When cubic WO3 (+0.75% biaxial strain in the (110) plane) is calculated with PBE, the lowest Γ-point phonon frequency excluding acoustic modes (imaginary reported as negative) is -312.9 cm^-1. When SnCaO2S (space group P4/mmm) is calculated with MACE-MPA-0 (machine-learned potential), the lowest Γ-point phonon frequency excluding acoustic modes (imaginary reported as negative) is -270.5 cm^-1.